According to derived from the RPA on the spins' coupling (on r2SCAN+U's orbitals), CaFe2Si4O12 in C2 has an abs(ΔE_RPA) between FM and the lowest-lying non-FM ordering of 5.3 meV per magnetic atom.

At the derived from the RPA on the spins' coupling (on r2SCAN+U's orbitals) level, Mn3(PO4)2 (manganese(II) phosphate) in P21/c shows an abs(ΔE_RPA) between FM and the lowest-lying non-FM ordering of 9 meV per magnetic atom.